compound	symmetry	functional	remark	result
gallium niobate	I-4	PBEsol	doubtful	orientationally averaged effective hole mass (harmonic average) 3.828 m0; elastic stiffness constant C11 73.35 GPa; elastic stiffness constant C12 26.53 GPa; elastic stiffness constant C13 43.08 GPa; elastic stiffness constant C33 67.85 GPa; ν (Hill average) 0.348
RbNaCaH4	I4mm	rev-vdW-DF2	-	orientationally averaged effective hole mass (harmonic average) 1.969 m0
Rb4Ta3NbO12	Im-3m	r2SCAN	doubtful	orientationally averaged effective hole mass (harmonic average) 1.453 m0
KNaTeBr2Cl4	C2	PBEsol	doubtful	orientationally averaged effective hole mass (harmonic average) 2.733 m0